Simulation summary

compound & theory & minimum adsorbate–surface N–Cu distance [Å] & minimum adsorbate–surface C–Cu distance [Å] & maximum C-N bond length within the adsorbate [Å] & d_C–C of the adsorbed species [Å] & C–O bond length in the adsorbate [Å] \\
\hline
adsorbed CH$_{3}$NC(CH$_{3}$)NCO on Cu(111) & rev-vdW-DF2 & 2.02 & 1.98 & 1.46 & 1.50 & 1.21 \\